Computed values

formula	symmetry	system	method	remark	result
OH/H-terminated AlN(10-10) (one OH on each surface Al, one H on each surface N)	-	band of the Al-O stretch of OH bonded to Al (2 modes per cell) at the reacting site after the step O-H* + MoO2Cl2 → O-MoO2Cl* + HCl, supercell cross-section 0.9 nm²	r²SCAN+rVV10	the product may have lower forms	harmonic wavenumber (intensity-weighted mean) 779 cm-1; harmonic wavenumber with D in place of H 791 cm-1
the reaction Si3H8* → SiH3SiH2SiH2* + H* on Si-terminated C54-TiSi2(111) precovered with 4.4 CH3CH(CH3)O per nm²	-	1.36 nm² cell	harmonic transition-state theory on RPBE//rev-vdW-DF2	the layer has a lower arrangement that the search missed; the saddle has no imaginary mode on a rigid slab; the surface itself rearranges; counts from the reactant's rearranged layer; the top may be too high, as its layer is in a higher form than the reactant's; the search may have missed a lower arrangement of the layer; the barrier may be too low, as DFT didn't follow the whole path	log10 of the reaction probability per collision from the gas (300 °C, if the layer doesn't block it) -38.0
atomic C adsorbed on Ir(111) precovered with 3.9 N per nm²	-	1.03 nm² cell	r²SCAN+rVV10//rev-vdW-DF2	the same calculation in rev-vdW-DF2 missed its lab check on clean surfaces	formation energy (against CH4(g) and H2(g)) 2.10 eV; change in adsorption energy from the clean surface (positive if weaker) 0.70 eV
hydroxylated m-HfO2(001) at a bridging OH coverage of 7.6 nm⁻²	-	Cl atom (in Cl2HHfO; bonded to Hf; one of 2 alike) of the adsorbed product of the step O-HfCl3* + H2O → O-HfCl2(OH)* + HCl (earlier: HfCl4 binds at O-H and loses Cl as HCl), adsorbed at an areal density of 0.95/nm²	PBEsol ΔSCF on r²SCAN+rVV10 geometries	its lab check passed, but had no case like this; the product may have lower forms	core-level Cl 2p3/2 binding energy (from the vacuum level of the adsorbate-free surface, calibrated to one measured line) 203.41 eV
bare hexagonal La2O3(0001)	-	reaction La* + 3 HCl(g) + 2 pyridine(g) → La vacancy holding 3 H + LaCl3(py)2(g) (py = pyridine) at a top La atom (originally bonded to 6 O), 1.20 nm² cell	HSE06-D3(BJ)//r²SCAN+rVV10	not checked against measurements	overall reaction energy per atom removed -3.48 eV
gas-phase abstraction MoH2(EtCp)2 + O → MoH(EtCp)2 + OH	-	-	ωB97M-V//ωB97X-D3(BJ)	this method missed its lab check on transition metals' reaction enthalpies	reaction enthalpy at 298 K -154.0 kJ/mol; Gibbs energy of reaction at 100 °C and 1 bar -163.3 kJ/mol; Gibbs energy of reaction at 200 °C and 1 bar -165.7 kJ/mol; Gibbs energy of reaction at 300 °C and 1 bar -168.0 kJ/mol; Gibbs energy of reaction at 400 °C and 1 bar -170.3 kJ/mol
CuAu-I ordered InGaAs2	P-4m2	Si on Ga's site next to a vacancy of In, In and Ga in alternate (001) planes (the real alloy is mostly random), charge 0, C1 symmetry, local vibrational mode: the 3rd highest of 3	HSE06 at r²SCAN's lattice	-	harmonic wavenumber (64-site cell, one k-point) 346 cm-1
bulkward diffusion of O at RuSi(110) with the CsCl structure (Ru/Si termination)	-	adsorbed oxygen at 9.6 atoms per nm² (7 per cell), only the most loosely bound atom below the surface, moving from its most favorable site at most 2.15 Å deep to the most favorable one between 2.15 and 4.3 Å deep	r²SCAN+rVV10 on rescaled rev-vdW-DF2 geometries	not checked against measurements; the layer reconstructs the surface, and other reconstructions may be lower; a whole plane shifted sideways, so it may depend on the slab's size; metastable, as a structure with another adatom moved lies lower; the saddle leads to a state with another adatom moved; not the effective barrier, as the route passes a lower minimum that would trap the atom	energy of the saddle point relative to the starting site (without zero-point energy) 3.08 eV
SiClI* → SiCl* + I* on the Sc/Si-terminated ScSi(010) surface (lattice constants c < a < b)	-	-	optB88-vdW//rev-vdW-DF2	the same calculation in rev-vdW-DF2 missed its lab check	activation barrier from the adsorbed reactant 0.20 eV
bare monoclinic ZrO2(001)	-	C atom (in C2H5O; bonded to 3 H and C) of reacted EtOH (split into C2H5O (on Zr) and H (on O)), coverage 0.93 per nm²	r²SCAN+rVV10	the surface is metastable, as it has a lower form; other products may be lower	bond length C-H 1.09 Å; bond length C-C 1.51 Å; height above the adsorbate-free surface's top heavy atom 2.5 Å
amorphous 2:3:1 indium-gallium-zinc oxide	-	Ga atom (bonded to 4 O at 1.78 to 1.89 Å), defect-free, melt-quenched sample 5	HSE06 on r²SCAN geometries	such values missed their lab check; a learned potential made the glass	quadrupole coupling C_Q of ⁷¹Ga -20.5 MHz
gas-phase dissociative electron attachment e⁻ + Ti(C5Me5)H3 → Ti(C5Me5)H2 + H⁻	-	-	ωB97M-V//ωB97X-D3(BJ)	not checked against measurements	thermochemical threshold energy at 0 K 1.61 eV